Q: What does HSE06 give for the (100) surface of YFe4Si2 (space group P42/mnm) (10.5 Å film)?
A: The theoretical band gap is 0.00 eV.

Q: What does r²SCAN give for the (11-20) surface of La2RhPtP2 (space group P-6m2) (4.1 Å film)?
A: The density of states within about 0.2 eV of the Fermi level is 0.677 states/eV per atom.

Q: What does PBEsol give for the (11-20) facet of Ge<sub>3</sub>C (space group No. 166) (t<sub>film</sub> = 7.3 Å)?
A: The work function is 4.50 eV.

Task: estimate the PBEsol result for a substitutional Ta impurity at the Ca site (next to 12 Al, 3 Ca and 1 La) in Al<sub>8</sub>LaCa<sub>3</sub> (space group No. 160) (Ta doping level: 8.33%).
Answer: density of states within about 0.4 eV of the Fermi level 0.512 states/eV per atom

Q: What does HSE06 give for the (10-10) facet of AlCu<sub>2</sub>Ba (space group No. 166) (t<sub>film</sub> = 3.7 Å)?
A: The work function is 3.45 eV.

Task: estimate the PBEsol result for the (11-20) surface of CoPdNi3 (space group R3m) (3.8 Å film) (remark: doubtful).
Answer: spin polarisation near the Fermi level -74.41 %

Task: estimate the PBEsol result for Cu<sub>2</sub>FeSr<sub>3</sub>O<sub>9</sub> (space group No. 147).
Answer: density of states within about 0.4 eV of the Fermi level 0.564 states/eV per atom, spin polarisation near the Fermi level -19.83 % and largest spin moment on one atom 2.276 μB

Task: estimate the vdW-DF-C09 result for a neutral native Cs interstitial in CsMg<sub>4</sub>SbBi<sub>2</sub> (space group No. 123) (32-atom supercell, referenced to the pure elements) (remark: doubtful: it includes the strain energy of another functional's geometry).
Answer: defect formation energy 1.81 eV

Q: What does optPBE-vdW give for the (010) surface of Ti4Mo3 (space group Cm) (7.9 Å film)?
A: The theoretical band gap is 0.00 eV.

Q: What does HSE06 give for the (11-20) facet of BiInTe<sub>2</sub> (space group No. 166) (t<sub>film</sub> = 9.0 Å)?
A: The theoretical band gap is 0.56 eV.

Q: What does r²SCAN+D3(BJ)-ATM give for Pt<sub>3</sub>HfS<sub>3</sub>Se<sub>5</sub> (space group No. 8)?
A: The theoretical widest gap near the Fermi level is 0.402 eV and the theoretical gap between filled and empty levels is 0.402 eV.

Task: estimate the PBEsol result for Ni<sub>3</sub>PdPtFe<sub>3</sub> (space group No. 99).
Answer: density of states within about 0.4 eV of the Fermi level 1.003 states/eV per atom, spin polarisation near the Fermi level -42.86 % and largest spin moment on one atom 2.932 μB

Q: What does rev-vdW-DF2 give for a substitutional Hf impurity at the Y site (next to 5 P and 1 Se) in Y<sub>4</sub>P<sub>3</sub>Se (space group No. 139) (sublattice concentration 1/16) (remark: doubtful: it includes the strain energy of another functional's geometry)?
A: The substitution energy is 1.37 eV.

Q: What does r²SCAN+D3(BJ) give for a substitutional Ge impurity at the Sb site (site 3 of 4) in diantimony trisulfide (space group No. 2) (sublattice concentration 1/16)?
A: The lattice constant a is 6.164 Å, the lattice constant b is 8.894 Å, the lattice constant c is 10.70 Å, the mean distance from the doped site to its 3 nearest neighbours is 2.286 Å and the change in volume per atom is -1.049 %.

Q: What does r²SCAN+D3(BJ) give for Sn<sub>2</sub>ZrS<sub>6</sub> (space group No. 162)?
A: The mean electron mass is 0.54 electron masses.

Q: What does rev-vdW-DF2 give for a sheet of NbWMoSe6 (space group Cm) (1 layer) (remark: doubtful: it includes the strain energy of another functional's geometry)?
A: The energy of formation is -0.61 eV per atom.

Task: estimate the HSE06 result for RuTi<sub>4</sub> (space group No. 2).
Answer: density of states within about 0.4 eV of the Fermi level 0.870 states/eV per atom

Q: What does r²SCAN+D3(BJ) give for Se substituting for N in CN (space group Pnnm) (1 in 32) (remark: doubtful: it includes the strain energy of another functional's geometry)?
A: The substitution energy is 9.24 eV.

Task: estimate the r²SCAN result for a neutral Al antisite on the P site (site 2 of 2) in Al<sub>3</sub>NP<sub>2</sub> (space group No. 186) (48-atom supercell, referenced to the pure elements) (remark: doubtful).
Answer: defect formation energy 4.00 eV

Task: estimate the HISS result for a neutral Pt-site vacancy (site 2 of 4) in CuPt<sub>2</sub> (space group No. 2) (36-atom host supercell).
Answer: density of states within about 0.4 eV of the Fermi level 0.490 states/eV per atom

Q: What does HISS give for Pd<sub>2</sub>Zr<sub>3</sub>Ti (space group No. 99)?
A: The theoretical band gap is 0.00 eV.

Q: What does HSE06 give for the (101) facet of Au<sub>4</sub>VHf (space group No. 123) (t<sub>film</sub> = 12.8 Å)?
A: The work function is 4.71 eV.

Q: What does mBEEF give for Tl substituting for Cd in UCdO4 (space group R-3m) (1 in 4)?
A: The net spin moment of the cell is 0.998 μB and the largest spin moment on one atom is 0.396 μB.

Q: What does r²SCAN give for a substitutional Pb impurity at the Au site in AuAgRb<sub>2</sub>H<sub>6</sub> (space group No. 139) (sublattice concentration 1/4)?
A: The lattice constant a is 6.019 Å, the lattice constant c is 8.762 Å, the mean distance from the doped site to its 4 nearest neighbours is 2.374 Å and the change in volume per atom is -1.679 %.

Task: estimate the r²SCAN+D3(BJ) result for a neutral Zr-site vacancy in Ti<sub>5</sub>ZrC<sub>6</sub> (space group No. 123) (48-atom supercell, referenced to the pure elements).
Answer: defect formation energy 9.21 eV

Task: estimate the r²SCAN result for Mn substituting for In (6-fold site) in brownmillerite Sr2In2O5 (space group Ima2) (1 in 8).
Answer: net spin moment of the cell 4 μB and largest spin moment on one atom 3.414 μB

Q: What does HISS+SOC give for a (100) thin film of AuPtLaSi<sub>2</sub> (~11 Å thick, indexed on the ordered crystal's axes, outermost Au replaced by Cu)?
A: The work function is 4.09 eV.

Q: What does r²SCAN give for a substitutional Fe impurity at the Cu site (site 1 of 3) in Cu<sub>3</sub>Ag<sub>5</sub> (space group No. 99) (sublattice concentration 1/12)?
A: The lattice constant a is 2.870 Å, the lattice constant c is 14.73 Å, the mean distance from the doped site to its 13 nearest neighbours is 2.727 Å and the change in volume per atom is 0.380 %.

Task: estimate the PET-OMat-S (machine-learned potential) result for Cu<sub>5</sub>Au<sub>6</sub>Ni (space group No. 71).
Answer: lowest optical phonon at the zone centre (negative if imaginary) 65.34 cm⁻¹

Q: What does PET-OMat-S (machine-learned potential) give for As substituting for N (2-fold site) in CaN6 (space group Fddd) (1 in 36)?
A: The substitution energy is 3.46 eV.

Q: What does PBEsol give for rhenium ditelluride (space group No. 205)?
A: The density of states within about 0.4 eV of the Fermi level is 1.044 states/eV per atom.

Task: estimate the MACE-MPA-0+D3(BJ) (machine-learned potential) result for a neutral Cu vacancy in Li2Cu2TiS4 (space group I-42m) (36-atom cell, from the pure elements).
Answer: defect formation energy 0.84 eV